Computed values

Experiment gives unstrained Zn (hcp, P63/mmc) a highest zone-centre phonon of 4.57 THz (80 K, Γ3+ mode). When hcp Zn in P63/mmc (+1% uniaxial strain along [0001]) is calculated with PET-OMat-S (machine-learned potential) (remark: without LO-TO splitting), the ω_max(Γ) is 164 cm-1.